First-principles data

| formula | space group | system | theory | remark | result |
|---|---|---|---|---|---|
| the gas-phase dissociative ionization e⁻ + CaH → Ca + H⁺ + 2 e⁻ | - | - | PBE0-D3(BJ)//ωB97X-D3(BJ) | not checked against measurements | thermodynamic threshold (T = 0 K) 15.42 eV |
| 4H-carborundum | #186 | boron substitutional on silicon next to a fluorine substitutional on carbon, 4H polytype, charge +2, Cs symmetry, local vibrational mode: the highest of 2, mostly of atoms other than the defect's B and F, in a phonon gap | PBEsol at r2SCAN's lattice | its lab check passed, but had no case like this | vibrational frequency in the harmonic approximation 693 cm-1 |